Computed values

With PBE+D3(BJ), we obtain for W3VSSe7 (space group P3m1) a density of states within about 0.4 eV of the Fermi level of 0.169 states/eV per atom, a spin polarisation near the Fermi level of -20.46 % and a largest spin moment on one atom of 0.821 μB.